First-principles data

According to DFT-r2SCAN, a Zn atom (bonded to 3 O; 3.54 Å from the defect) at an O vacancy with one H 4.0 Å away (charge -1; as H on metal; the missing O was bonded to 4 Zn; the metals nearest to the vacant site are In at 1.9 Å, Zn at 2.0 Å, Zn at 2.0 Å, Zn at 2.0 Å and In at 3.2 Å) in amorphous In-Zn oxide (In:Zn = 1:5) (remark: such values missed their lab check; a learned potential made the glass; it may ionize in a larger cell; metals trap two of the electrons, and in HSE06 such forms are almost never as stable as charge +1) has a nuclear quadrupole coupling constant C_Q of ⁶⁷Zn of 50.3 MHz and an electric-field-gradient (EFG) asymmetry η of 0.53.